formula; space group; case; theory; result
Sn8TeSe7; Cm; on the lattice of Sn8TeS7; r²SCAN+rVV10; "nearest-neighbor distance averaged over all atoms 2.749 Å; mean distance between the selenium site and the 3 closest atoms 2.746 Å"
CaPbSeS; P4mm, #99; -; GGA-PBEsol; formation energy from the elements -1.32 eV per atom
TiMoReS6; P3m1, #156; -; LAK; magnetic moment per atom 0.10 μB/atom
AlCu7; P2/m; -; GGA-PBEsol; atomic volume 11.7 Å3/atom